| compound | space group | system | method | remark | result | experiment |
|---|---|---|---|---|---|---|
| SrMgAgSn2 | I-4m2 | - | OFR2 | - | density of states N(E) averaged over approximately E_F ± 0.2 eV 0.220 states/eV per atom | - |
| LiBeP | R-3m | - | PET-OMAD-S (machine-learned potential) | - | elastic constant C44 49.58 GPa; Poisson's ratio from the Hill-averaged bulk and shear moduli 0.176; longitudinal acoustic velocity (polycrystalline average) 8.470 km/s; transverse elastic wave velocity in the polycrystal 5.309 km/s; Debye characteristic temperature from elastic data 737.9 K | - |
| Zr4PdPt3Ge4 | P-43m | - | HSE06 | - | lowest optical-branch frequency at the BZ center (negative for an imaginary mode) 105.2 cm^-1 | - |
| SnTe | Pnma | at 2 GPa | r2SCAN+rVV10 | - | distance from tin to the furthest atom in its first coordination sphere 2.980 Å; ΔV/V_0 -6.586 % | - |
| NbPtS3Se | P3m1 | - | rVV10 | - | bulk modulus B_0 48 GPa | - |
| WNi3Cu2 | P4/mmm | - | PBEsol | - | ΔH_f 0.02 eV per atom | - |
| ordered Mg0.25Cd0.25Zn0.5S | I-42m | ε_[110] = +1.5%, uniaxial | r2SCAN | without LO-TO splitting | ω_max(Γ) 368 cm^-1 | - |
| Ba2Ta2O7 | Imma | - | HSE06 | - | calculated minimum direct energy gap 4.777 eV | - |
| 2H-silicon carbide | P63mc | ε_[1-100] = -1.6%, uniaxial | B1WC | - | calculated energy gap 3.02 eV | unstrained SiC (2H, P63mc): band gap 3.2 eV |
| barium hexafluorosilicate | R-3m | - | GLLB-SC | - | calculated minimum direct energy gap 13.20 eV | - |
| ordered Hf0.5Zr0.5Ta2 | F-43m | - | BEEF-vdW | - | ΔH_f 0.10 eV per atom | - |
| ordered ZnSe0.5Te0.5 | R3m | - | HSE06 | - | calculated minimum direct energy gap 1.535 eV | ZnSe0.5Te0.5 (alloy, F-43m): band gap 2.3 eV |
| LaAgTe | P4/nmm | ε_[100] = +1.5%, uniaxial | PET-MAD-S 1.6 (machine-learned potential) | - | lowest optical-branch frequency at the BZ center (negative for an imaginary mode) 28.64 cm^-1 | - |
| CaAs2S4 | R-3m | - | rev-vdW-DF2 | - | calculated energy gap 1.01 eV | - |
| ordered In0.8Al0.2N | R3m | ε_[1-100] = -4.5%, uniaxial | optPBE-vdW | - | volume 14.8 Å3/atom | - |
| K2ZnSnSeTe3 | Cm | - | vdW-DF2 | - | volume 38.6 Å3/atom | - |